Within DFT (PBE), PbAs₂S₄ (#62) (P = 3 GPa) is found to have an electron effective mass of 0.26 m_e.